| Crystal | Symmetry | Case | Functional | Remark | Result | lab value |
|---|---|---|---|---|---|---|
| AgCr₂As₂S₄ | P3m1, No. 156 | - | r²SCAN | the magnetic order is undecided | net spin moment 0.62 μB/atom | - |
| Th₄Co₅AlSi₁₄ | I4, No. 79 | - | r²SCAN | - | formation energy from the elements -0.49 eV per atom | - |
| W9Au3C8 | P-6m2 | rich: C | r²SCAN | - | γ (most stable face and termination, C-rich limit) 0.78 J/m^2; Φ (lowest-energy face, lowest-energy termination, C-rich limit) 5.03 eV | - |
| germanium ditelluride | P-3m1, No. 164 | - | r2SCAN+rVV10 | - | net spin moment 0.00 μB/atom | - |
| ordered K₀.₅Li₀.₅BaB₆Se | Imm2, No. 44 | - | r²SCAN | - | mean atomic volume 14.1 Å3/atom | - |
| CsLi₁₇Nb₁₈O₃₆ | P-3m1, No. 164 | - | r²SCAN | - | calculated energy gap 0.00 eV | - |
| Ti₁₁Ta₇Sn₉C₁₂ | Cm, No. 8 | - | r²SCAN | - | mass density 8.83 g/cm3; energy above the convex hull of competing phases 26 meV per atom; atomization energy per atom 6.54 eV per atom; total DOS at the Fermi energy 0.41 per eV per atom | - |
| CaRhO₃ | C2/m, No. 12 | - | r²SCAN | - | rigidity modulus 44 GPa; modulus of elasticity 113 GPa | - |
| fluorite-type lutetium dihydride | - | - | r²SCAN | - | formation energy from the elements -0.76 eV per atom | formation enthalpy -49.5 kcal/mol (from dissociation pressures) |
| (100)-oriented Ba₂HfSnO₆ surface | P4/mmm, No. 123 | - | r²SCAN | - | specific surface energy 1.22 J/m^2 | - |
| LuWO₄Cl | P4/nmm, No. 129 | - | G0W0 from r2SCAN | - | lowest direct E_g^QP (G0W0 from r2SCAN) 7.00 eV; ΔE_g (direct minus fundamental, G0W0 from r²SCAN) 0.00 eV | - |
| (001)-oriented RuPdGa₂ surface | Pmma, No. 51 | sites: 2 | the study of adsorption in the RPA (on RPBE's orbitals and structures) | - | random-phase approximation (RPA) energy of atop-bound H minus that at its lowest-energy alternative site 0.17 eV; RPA energy of atop CO relative to its most stable non-atop site -0.25 eV | - |
| V₆WRu | I4/mmm, No. 139 | - | r²SCAN | - | net spin moment 0.00 μB/atom | - |
| Be₂Te₃O₈ | C2/c, No. 15 | - | HSE06 | - | calculated minimum direct band gap 4.73 eV; calculated fundamental gap including spin–orbit effects 4.57 eV | - |
| (001)-oriented MgVOsIr surface | Pmma, No. 51 | - | r²SCAN | - | work function 4.31 eV | - |
| (011)-oriented IrPt₃Pb₄ surface | P2₁/m, No. 11 | - | r²SCAN | - | specific surface energy 0.86 J/m^2 | - |
| Hf₆Rh₇As₃Te₄ | R3, No. 146 | - | r²SCAN | - | formation energy from the elements -0.93 eV per atom | - |
| Na5Li(C2O4)3 | P-1 | - | r2SCAN+rVV10 | - | compression modulus 43 GPa | - |
| SrLaAgHgO₄ | P2/m, No. 10 | - | r²SCAN | - | mass density 6.30 g/cm3; energy above the convex hull of competing phases 18 meV per atom; atomization energy per atom 4.66 eV per atom | - |
| Rb₂Si₄O₉ | P6₃/m, No. 176 | - | r2SCAN+rVV10 | - | formation energy from the elements -2.90 eV per atom | Rb2Si4O9 (phase not stated): formation enthalpy -1030 kcal/mol, or -2.978 eV/atom (298 K) |
| Cu4SnSiTe6 | P1 | (001) surface | r2SCAN+rVV10 | - | specific surface energy 0.41 J/m^2 | - |
| Ti₃Sn₂O₈ | Pbam, No. 55 | - | HSE06 | - | calculated minimum direct band gap 2.59 eV | - |
| KTa₂Mo₂Si₈N₁₆ | Amm2, No. 38 | - | r²SCAN | - | rigidity modulus 55 GPa; modulus of elasticity 138 GPa | - |
| (10-14)-oriented LuYBi₂ surface | R-3m, No. 166 | slab: large | r²SCAN | - | DFT-r2SCAN adsorption energy of atomic hydrogen 0.84 eV; DFT-r2SCAN CO adsorption energy -0.80 eV; E_ads(H) − E_ads(CO) (r²SCAN) 1.63 eV | - |